Computed values

Formula & Symmetry & System & Method & Remark & Result \\
\hline
Cr2Hf2C3 & R3m & Sc at the Hf position (Sc_Hf) (3-fold site), dopant: Sc, 12.5% & DFT-PBEsol & doubtful & density of states N(E) averaged over approximately EF ± 0.4 eV 0.508 states/eV per atom; max. atomic spin moment ms 0.620 μ_B \\
Rb2AgCl7(100) surface & C2/m & 10.0 Å thick & HISS & - & theoretical electronic band gap 2.29 eV \\
Zr5Sn3Si & P63/mcm & Al at the Si position (Al_Si), 1 of 4 replaced & DFT-r2SCAN & - & lattice constant a 8.680 Å; length of lattice vector c 5.888 Å; average distance from the dopant site to its 8 nearest neighbors 2.786 Å; change in cell volume per atom 0.291 % \\
SrHOI & C2/m & - & RS-DDH & - & theoretical largest gap near EF 6.066 eV; theoretical HOMO-LUMO gap 6.066 eV \\